Computed values

| Crystal | Theory | Remark | Decadic logarithm of the reaction rate constant in cm³ per molecule per second at 100 °C in the high-pressure limit | Decadic logarithm of the reaction rate constant in cm³ per molecule per second at 200 °C in the high-pressure limit | Decadic logarithm of the reaction rate constant in cm³ per molecule per second at 300 °C in the high-pressure limit | Decadic logarithm of the reaction rate constant in cm³ per molecule per second at 400 °C in the high-pressure limit |
|---|---|---|---|---|---|---|
| the gas-phase ligand exchange TiH2F2 + SiH4 → TiH3F + SiH3F | transition-state theory with Eckart tunneling on ωB97M-V//ωB97X-D3(BJ) | not checked against measurements | -25.0 | -22.4 | -20.6 | -19.4 |